{"compound": "gaseous AlMe(OH)2", "system": "name: dihydroxo(methyl)aluminium", "method": "binary-encounter-Bethe (BEB) theory on G0W0 levels//ωB97X-D3(BJ)", "remark": "this method missed its lab check", "maximum total electron-impact ionization cross section [Å²]": 9.90}
{"compound": "vacant O site near the junction of SiO2 with the (111) surface of Si", "system": "in a-SiO2 2.2 Å from interface 2, at a site bound to 2 Si, Fermi energy at the Si valence-band edge, against the isolated O2 molecule", "method": "DFT-HSE06", "remark": "one site in one model; its rebonding leaves an atom further out short of a bond; not checked against measurements", "E^f (q = +2) [eV]": 5.85}
{"compound": "fluorinated monoclinic HfO2(001), with 7.6 bridging F per nm²", "system": "O atom (bonded to Ru; one of 3 alike) of intact adsorbed RuO4, coverage 0.95 per nm²", "method": "r²SCAN+rVV10", "remark": "one of several forms of this termination; the surface is metastable, as it has a lower form", "oxygen–ruthenium bond length [angstrom]": 1.68, "height above the topmost non-hydrogen atom of the adsorbate-free surface [angstrom]": 3.7}
{"compound": "amorphous In-Ga oxide (In:Ga = 2:1)", "system": "In atom (bonded to 6 O at 2.11 to 2.52 Å), defect-free, quenched sample 6", "method": "HSE06 on r²SCAN geometries", "remark": "such values missed their lab check, which had only other elements; a learned potential made the glass", "QCC C_Q for In-115 [MHz]": 210}
{"compound": "amorphous In-Zn oxide (In:Zn = 1:1)", "system": "Zn atom (bonded to 3 O; 3.78 Å from the defect) at an O vacancy (charge 0; the missing O was bonded to 1 In and 2 Zn; nearest metals Zn at 1.7 Å, In at 1.8 Å, Zn at 2.3 Å, Zn at 3.4 Å and Zn at 3.5 Å)", "method": "DFT-r2SCAN", "remark": "such values missed their lab check; a learned potential made the glass; the structure isn't a minimum in HSE06", "⁶⁷Zn quadrupole coupling constant (C_Q) [MHz]": 47.6, "EFG asymmetry parameter η": 0.23}
{"compound": "Ni2Al3", "space_group": "P-3m1", "system": "lithium diffusion via vacancies, on the Al sublattice, in a pair with one Al vacancy", "method": "PBEsol on r²SCAN geometries", "remark": "the same calculation in r2SCAN missed its lab check; an upper bound", "activation energy of diffusion at a fixed vacancy concentration [eV]": 0.63}
{"compound": "isolated H adatom on Ag(110)", "method": "transition-state theory on RPBE with r²SCAN+rVV10's prefactor", "remark": "the same calculation in r2SCAN+rVV10 missed its lab check on barriers; only a scale, as the barrier is under 3 kT", "rate constant k_hop(400 °C) per path, easiest direction [s⁻¹]": 1.5e+12}
{"compound": "TiB2", "space_group": "P6/mmm", "system": "Os in solid solution, rich limits from the elemental reference phases or the onset of spontaneous vacancy formation, neglecting secondary compound phases", "method": "optB86b-vdW on r²SCAN geometries", "remark": "the same calculation in r2SCAN missed its lab check; may not be converged with the cell's size; this route is in doubt", "equilibrium Ea for Ti-vacancy-assisted diffusion from the ground-state site, Ti-rich [eV]": 10.20, "equilibrium activation energy Q for diffusion via Ti vacancies in the B-rich limit, measured from its lowest-energy site [eV]": 6.91}
{"compound": "Si2Cl6* → SiCl2SiCl3* + Cl* step on NiSi(111) with Ni/Si termination and a dmap precoverage of 1.9 nm⁻²", "system": "1.54 nm² cell, dmap: 1-dimethylamino-2-propoxide", "method": "harmonic transition-state theory on RPBE//rev-vdW-DF2", "remark": "the layer has a lower arrangement that the search missed; the saddle is mainly another motion than the bond's breaking; may be too fast, as any rise to the separated fragments isn't counted", "log10 γ (reaction probability per gas-phase collision with the surface, no blocking by the layer, 300 °C)": -21.0}
{"compound": "Pca2_1 ZrO2:(La,Sc) with 3.12% La and 3.12% Sc on the cation sublattice and 1.56% charge-compensating V_O on the O sublattice", "system": "fully relaxed at zero stress, one Zr30LaScO63 special quasirandom structure, uniform switching path that exchanges the polar and spacer layers", "method": "DFT-r2SCAN", "remark": "not checked against measurements", "energy barrier for polarization reversal [meV per formula unit]": 38.0, "energy of the switched state relative to the initial state, with the dopant sites unchanged [meV per formula unit]": 15.6, "c-axis spontaneous polarization, half the polarization change on switching [μC cm⁻²]": 46.0}
{"compound": "oxygen-transfer redox reaction Ir(CH2CHCH2)(CO)3(g) + N2O(g) → IrO(CH2CHCH2)(CO)3(g) + N2(g)", "method": "ωB97M-V//ωB97X-D3(BJ)", "remark": "this method missed its lab check on transition metals' reaction enthalpies; a species has a lower, rearranged form", "H(products) − H(reactants) at 298 K [kJ mol⁻¹]": -3.3, "ΔG of reaction at 100 °C and 1 bar [kJ mol⁻¹]": -10.5, "ΔG of reaction at 200 °C and 1 bar [kJ mol⁻¹]": -12.0, "ΔG of reaction at 300 °C and 1 bar [kJ mol⁻¹]": -13.6, "ΔG of reaction at 400 °C and 1 bar [kJ mol⁻¹]": -15.2}
{"compound": "monoclinic ZrO2", "system": "gold-on-zirconium substitution, net charge -3 e", "method": "DFT-r2SCAN", "Bader charge on a single O atom at 2.0 Å from the defect centre [e]": -1.17, "Bader charge on a single O atom at 2.2 Å from the defect centre [e]": -1.14, "Bader charge on a single O atom at 2.4 Å from the defect centre [e]": -1.30, "Bader charge on a single O atom at 2.5 Å from the defect centre [e]": -1.23, "O Bader charge (mean of 2 atoms, 2.8 Å from defect centre) [e]": -1.29, "Bader charge on a single O atom at 3.0 Å from the defect centre [e]": -1.31}
{"compound": "Cu(CH3CH(CH3)NC(CH3)NC(CH3)CH3) adsorbed on Al/Cu-terminated θ-CuAl2(101)", "method": "rev-vdW-DF2", "remark": "this method missed its lab check", "energy of formation from Cu(s), CH4(g), NH3(g) and H2(g) [eV]": 5.86}
{"compound": "second TS in the H3O⁺-mediated acidic hydrolysis of the Si-N linkage of SiF3-N(CH3)2, a SiCN cluster, in water", "system": "3 further explicit waters, etchant at 1 mol/L, associative path; at this point: Si-N breaks and H transfer", "method": "ωB97M-V/SMD//B3LYP-D4", "Wiberg bond order (WBO) of the silicon–nitrogen bond to the leaving group": 0.08, "intrinsic atomic orbital (IAO) charge on the Si center [e]": 2.12, "partial charge on the leaving nitrogen from intrinsic atomic orbital analysis [e]": -0.53}
{"compound": "Al(CH3CH(CH2)CH3)3 adsorbed on Al-terminated RuAl(100) precovered with 1.9 acac per nm²", "system": "1.61 nm² cell, acac: acetylacetonate", "method": "RPBE//rev-vdW-DF2", "remark": "the same calculation in rev-vdW-DF2 missed its lab check on clean surfaces", "surface binding energy of the adsorbate, Eb (negative if bound) [eV]": 1.89}
{"compound": "Cl on O's site in amorphous In-Ga oxide (In:Ga = 1:2)", "system": "at an O site originally bonded to Ga at 1.88 Å, Ga at 1.94 Å, Ga at 2.03 Å, Ga at 2.07 Å, Fermi level at the conduction band minimum, against ½Cl2 and ½O2", "method": "DD-PBE0", "remark": "a learned potential made the glass; not checked against measurements; one site in one model; includes a lasting rearrangement of the glass", "defect formation energy E^f[X^q] for q = +1 [eV]": 3.48}
{"compound": "interstitial O near the a-HfO2/a-InGa3Zn2O8 interface", "system": "located 0.2 Å from interface 1 within a-InGa3Zn2O8, at q = 0 bonded to 1 Hf + 1 O + 1 Zn, at q = -2 bonded to 1 Hf + 1 In + 1 Zn", "method": "TASK", "remark": "one site in one model; shallow levels aren't counted; includes a wider rearrangement of the stack; the defect moves or rebonds away from this site; its depth differs with its charge", "stable defect charge at EF − EV = 0, with EV that of a-InGa3Zn2O8 [e]": 0.00, "equilibrium charge state at EF = EC in a-InGa3Zn2O8 [e]": -2}
{"compound": "clean m-WO3(001)", "system": "ligand transfer O* + SO2Cl2 → O-SO2Cl* + Cl*, which hands Cl to a top W atom (originally bonded to 5 O), 1.08 nm² supercell", "method": "rev-vdW-DF2//r²SCAN+rVV10", "remark": "not checked against measurements", "ΔE_ads before reaction (negative if bound) [eV]": -0.61, "energy change from the separated reactants to the product [eV]": -0.77}
{"compound": "amorphous In-Ga-Zn oxide (In:Ga:Zn = 3:2:1)", "system": "O atom (bonded to 2 In and 1 Ga; 2.59 Å from the defect) at an O vacancy holding one H (charge +1; as H on metal; the missing O was bonded to 1 In, 2 Ga and 1 Zn; nearest metals Ga at 1.9 Å, In at 2.4 Å, Zn at 2.5 Å, Ga at 2.6 Å and Ga at 3.5 Å)", "method": "HSE06 on r²SCAN geometries", "remark": "such values missed their lab check; a learned potential made the glass; the sign means little, as η is near 1", "electric quadrupole coupling constant C_Q of the O-17 nucleus [MHz]": 5.56}
{"compound": "the reaction SiF3CH3* → SiF2CH3* + F* on Si-terminated HfSi(210) (axes b < c < a)", "method": "rev-vdW-DF2", "remark": "not checked against measurements", "reaction energy relative to isolated adsorbed species, without coadsorbate interactions [eV]": -0.58}
{"compound": "MnP-type RhSi(011), Si termination, with N in a subsurface interstitial site", "system": "in the b < a < c setting, the most weakly bound of 8 N adatoms per cell (10.1 nm⁻²), in its most stable site 2.15 to 4.3 Å beneath the surface, the others remaining adsorbed", "method": "rev-vdW-DF2", "remark": "this method missed its lab check on pure metals; a whole plane shifted sideways, so it may depend on the slab's size; metastable, as a structure with a displaced host atom lies lower; reference state: metastable, as a structure with a displaced host atom lies over 1 eV lower", "energy relative to adsorbed N [eV]": 1.35}
{"compound": "amorphous Ga-Zn oxide (Ga:Zn = 5:1)", "system": "Ga atom (bonded to 4 O; 2.34 Å from the defect) at interstitial H (charge +1; as a hydroxyl; nearest metals Ga at 2.3 Å, Ga at 2.4 Å, Ga at 2.6 Å, Zn at 2.6 Å and Ga at 3.1 Å)", "method": "DFT-r2SCAN", "remark": "such values missed their lab check; a learned potential made the glass", "⁷¹Ga QCC (C_Q) [MHz]": 18.7, "EFG asymmetry parameter η": 0.87}
{"compound": "O at an interstitial site in amorphous In-Zn oxide (In:Zn = 1:3 at. ratio)", "system": "charge -2, as an oxide ion, with O bonded to Zn at 1.95 Å, Zn at 1.98 Å, In at 2.16 Å", "method": "DFT-r2SCAN", "remark": "a learned potential made the glass", "highest harmonic wavenumber of the defect with the host atoms frozen [cm-1]": 502, "AIM charge q(O) of that atom [e]": -1.30}
{"compound": "cubic BAs", "space_group": "F-43m", "system": "beryllium-on-boron substitution neighboring an arsenic vacancy, net charge 0 e", "method": "DFT-r2SCAN", "remark": "such values missed their lab check, which had only other elements; one k-point can split like atoms by about 0.3 eV", "mean initial-state B 1s binding energy shift of 3 atoms at 2.6 Å from the defect centre, relative to the pristine crystal [eV]": 0.55, "mean initial-state B 1s binding energy shift of 2 atoms at 3.6 Å from the defect centre, relative to the pristine crystal [eV]": -0.19}